Simulation summary

With r2SCAN+rVV10, we obtain for Ba6BiTe2I3 (C2/m) a number of 5s electrons per tellurium atom in filled states of 1.8, an occupied Te 5s band center relative to the Fermi level of -11.81 eV, a number of 5p electrons per tellurium atom in filled states of 5.4, an occupied Te 5p band center relative to the Fermi level of -3.57 eV, a number of 5p electrons per iodine atom in filled states of 5.7 and an occupied I 5p band center relative to the Fermi level of -5.54 eV.
Calculations on ZrLi2Rb2O4 (C2/m, no. 12) with r2SCAN yield a CBM effective mass of 1.00 mₑ.
With r2SCAN+rVV10, we obtain for Ba2MnUTe6 (I4/m) an absolute value of the spin moment μ_S at the Mn site (SOC included) of 4.00 μB, an absolute value of the spin moment μ_S at the U site (SOC included) of 1.65 μB and a total spin magnetic moment with spin-orbit coupling of 5.14 μB per formula unit.
Calculations on ZnSiF6 (R-3) with r2SCAN yield an elastic constant C11 of 77.9 GPa, an elastic constant C12 of -9.7 GPa, an elastic constant C13 of 34.4 GPa, an elastic constant C33 of 122 GPa, an elastic constant C44 of 56.8 GPa and an elastic constant C14 of -23.2 GPa.
With r2SCAN+U, we obtain for h-FeTmO3 a B/G ratio of 2.22, a longitudinal acoustic velocity of 6.21 km s⁻¹, a speed of sound (transverse waves) of 3.30 km s⁻¹, a mean acoustic wave velocity of 3.68 km s⁻¹, a Θ_D of 478 K and a lower limit of lattice thermal conductivity of 1.4 W/(m K). As measured, FeTmO3 (Pnma) has a longitudinal speed of sound of 6.2 km/s (from domain-wall velocity anomaly) and a transverse speed of sound of 3450 m/s (from domain-wall velocity plateau).
With r2SCAN, we obtain for Cu2SrP4 (I4/mmm, no. 139) an imaginary part of the dielectric constant due to interband transitions at 0.5 eV of 23, an imaginary part of the dielectric constant due to interband transitions at 0.75 eV of 17, an imaginary part of the dielectric constant due to interband transitions at 1 eV of 14, an imaginary part of the dielectric constant due to interband transitions at 1.25 eV of 12, an imaginary part of the dielectric constant due to interband transitions at 1.5 eV of 10 and an imaginary part of the dielectric constant due to interband transitions at 2 eV of 6.7.
With r2SCAN+rVV10, we obtain for Ba6N3H2I (P-3m1, no. 164) an average Bader volume of Ba of 28.6 Å^3, an average Bader volume of N of 21.0 Å^3, an average Bader volume of H of 16.9 Å^3 and an average Bader volume of I of 44.3 Å^3.
With r2SCAN, we obtain for Al3Rh2La (P6/mmm, no. 191) an average Bader volume of La of 21.8 Å^3, an average Bader volume of Rh of 27.0 Å^3 and an average Bader volume of Al of 10.8 Å^3.
With r2SCAN+rVV10 shifted to the HSE06 gap, we obtain for LiCuGa2Te4 (I-4) a RI (long-wavelength limit) of 2.89, a high-frequency dielectric constant ε_∞ of 8.33, a refractive index at a wavelength of 589 nm of 3.48, a Δn (long-wavelength limit) of 0.016, a birefringence at 589 nm of 0.052 and a direct-transition absorption onset at α = 1 × 10⁴ cm⁻¹ of 1.93 eV.
Calculations on Zn2Ni (Cmcm, no. 63) with r2SCAN yield a rigidity modulus of 54.0 GPa, a modulus of elasticity of 144 GPa, a Poisson ratio of 0.33, a mass density of 8.56 g/cm^3, a bulk modulus of 144 GPa and a universal elastic anisotropy (A_U) of 3.8.
Calculations on Cu3Se2 (P-42_1m, no. 113) with r2SCAN yield a number of 3d electrons per copper atom in filled states of 9.7, an occupied Cu 3d band center relative to the Fermi level of -2.61 eV, a number of 4p electrons per selenium atom in filled states of 4.8 and an occupied Se 4p band center relative to the Fermi level of -4.00 eV.
With r2SCAN, we obtain for SnZrSc3 (P2_1/m, no. 11) a bulk modulus B_0 of 76 GPa.